* TaVPt6 (space group Cmmm): MS-PBEl electronic DOS in a window of about ±0.2 eV centered on the Fermi energy 0.583 states/eV per atom, spin polarization near the Fermi level 23.85 %, maximum local spin moment 1.299 Bohr magnetons